Computed values

1. BaPdInSn in R3m: DFT-r2SCAN lattice parameter a 4.644 Å, cell length c 18.96 Å, mass density 6.714 g/cm3, mean nearest-neighbour distance 2.917 Å
2. ordered Ge$_{0.5}$Si$_{2.5}$C in Amm2, external pressure of 1.5 GPa: DFT-r2SCAN lattice parameter a 3.428 Å, lattice constant b 6.953 Å, cell length c 10.03 Å, mass density 3.292 g/cm3, mean nearest-neighbour distance 2.067 Å, min. Si–1NN distance 1.982 Å
3. Rb$_2$Pt$_3$Se$_4$ in Fmmm: DFT-HSE06 lattice parameter a 6.633 Å, lattice constant b 11.32 Å, cell length c 13.68 Å, mass density 6.930 g/cm3, mean nearest-neighbour distance 2.757 Å
4. AlN in R3m, at 2.5 GPa: DFT-r2SCAN lattice parameter a 3.082 Å, cell length c 37.50 Å, mass density 3.309 g/cm3, mean nearest-neighbour distance 1.882 Å, min. N–1NN distance 1.880 Å, longest N–X distance (X = first-shell neighbor) 1.891 Å [measured: AlN (wurtzite, P63mc) at ambient pressure: density 3.25 g/cm³ (300 K)]
5. GeSSe in Cc: DFT-HSE06 lattice parameter a 8.293 Å, lattice constant b 8.355 Å, cell length c 6.111 Å, mass density 3.804 g/cm3, mean nearest-neighbour distance 2.275 Å, mean interatomic distance between germanium and its 4 nearest neighbouring atoms 2.298 Å [measured: GeSSe (β): density 3.6 g/cm³ (phase obtained by shock compression)]
6. Mg$_2$Cd$_4$S$_3$Se$_3$ in P2/m: DFT-r2SCAN lattice parameter a 6.745 Å, lattice constant b 3.892 Å, cell length c 9.537 Å, mass density 5.513 g/cm3, mean nearest-neighbour distance 2.733 Å, conventional unit-cell parameter β 90.08 °
7. ordered Cd$_{0.375}$Hg$_{0.25}$Zn$_{0.375}$S in P3m1, external pressure of 3 GPa: DFT-HSE06 lattice parameter a 3.971 Å, cell length c 26.34 Å, mass density 5.498 g/cm3, mean nearest-neighbour distance 2.412 Å, min. Zn–1NN distance 2.311 Å, longest Zn–X distance (X = first-shell neighbor) 2.395 Å
8. ordered AlSnSe$_{1.5}$S$_{0.5}$ in Fmm2, uniaxially strained by -1.5% along [010]: DFT-r2SCAN lattice parameter a 6.214 Å, lattice constant b 11.00 Å, cell length c 11.99 Å, mass density 4.539 g/cm3, mean nearest-neighbour distance 2.501 Å, min. Se–1NN distance 2.406 Å
9. ordered Hf$_{0.2}$Ti$_{0.8}$S$_{0.8}$Se$_{1.2}$ in P3m1, uniaxially strained by -1.2% along [1$\bar{1}$00]: r²SCAN+D3(BJ) lattice parameter a 3.501 Å, cell length c 29.77 Å, mass density 5.071 g/cm3, mean nearest-neighbour distance 2.500 Å, min. Se–1NN distance 2.533 Å, longest Se–X distance (X = first-shell neighbor) 2.623 Å
10. PbCdSnS3 in P3m1: DFT-PBEsol lattice parameter a 4.027 Å, cell length c 9.779 Å, mass density 6.462 g/cm3, mean nearest-neighbour distance 2.806 Å
11. zinc blende beryllium sulphide in F$\bar{4}$3m: DFT-HSE06 lattice parameter a 4.853 Å, mass density 2.387 g/cm3, mean nearest-neighbour distance 2.101 Å, min. S–1NN distance 2.101 Å, longest S–X distance (X = first-shell neighbor) 2.101 Å [measured: a = 4.86 Å (sphalerite, powder), density 2.36 g/cm³ (ZnS type)]
12. ordered Mg$_{0.2}$Hg$_{0.8}$S$_{0.8}$Se$_{0.2}$ in R3m, -1.6% (0001) biaxial strain: DFT-r2SCAN lattice parameter a 4.136 Å, cell length c 51.86 Å, mass density 6.703 g/cm3, mean nearest-neighbour distance 2.527 Å, min. Mg–1NN distance 2.442 Å, longest Mg–X distance (X = first-shell neighbor) 2.541 Å